Calculated properties

PBEsol gives La2Ni4P3 [I-4m2] an elastic constant C33 of 246.3 GPa, an elastic constant C44 of 66.99 GPa, a VRH Poisson's ratio of 0.292, a vL (polycrystal) of 5.777 km/s, a polycrystalline transverse sound velocity of 3.133 km/s and a Debye temperature from elastic constants of 414.1 K.
SevenNet-0 (machine-learned potential) predicts that Mn2TaS4 [C2/m] has a ΔHf of -0.71 eV atom⁻¹.
PBEsol predicts that a nanosheet of ordered PbSe0.5Te0.5 (remark: doubtful) has an electron effective mass of 0.16 m₀.
r2SCAN gives SnSi8C [R3m] ([11-20] axis strained uniaxially by -1.6%) a V/N of 19.3 A^3/atom.